Sc$_{3}$AsS$_{2}$Se$_{4}$ (space group Cm), +2.25% strain applied along the [010] axis; MACE-MPA-0+D3(BJ) (machine-learned potential); energy relative to the unstrained cell: 3.123 meV/atom; uniaxial stress, positive in tension: 2.022 GPa
Pd3AgCu2 (space group P-3m1), +3.6% shear strain between [11-20] and [0001]; PET-OMat-S (machine-learned potential); energy relative to the unstrained cell: 2.678 meV/atom; shear stress: 1.604 GPa
Se$_{4}$O$_{9}$ (space group R$\bar{3}$), ε$_{biax}$ = -3% in the (0001) plane, all other strains zero; MACE-MPA-0+D3(BJ) (machine-learned potential); energy relative to the unstrained cell: 9.715 meV/atom; mean in-plane stress, positive in tension: -4.319 GPa
wurtzite magnesium selenide, (10$\bar{1}$0) in-plane biaxial strain of -3%; GGA-PBEsol; energy relative to the unstrained cell: 8.859 meV/atom; mean in-plane stress, positive in tension: -1.783 GPa
HgW$_{8}$ (space group I4/mmm), +3.6% [001] uniaxial strain, lateral dimensions fixed; CHGNet 0.3.0 (machine-learned potential); energy relative to the unstrained cell: 21.02 meV/atom; uniaxial stress, positive in tension: 10.86 GPa
Zn$_{2}$SnCdTe$_{4}$ (space group I$\bar{4}$), +0.75% strain applied along the [001] axis; LDA; energy relative to the unstrained cell: 0.094 meV/atom; uniaxial stress, positive in tension: 0.132 GPa
tetragonal PTO, (110) in-plane biaxial strain of -1%; r²SCAN; energy relative to the unstrained cell: 1.617 meV/atom; mean in-plane stress, positive in tension: -1.989 GPa
Ga$_{2}$In$_{2}$BAs$_{5}$ (space group I$\bar{4}$m2), +3% strain applied along the [110] axis; GFN1-xTB (tight binding); energy relative to the unstrained cell: 2.656 meV/atom; uniaxial stress, positive in tension: 1.349 GPa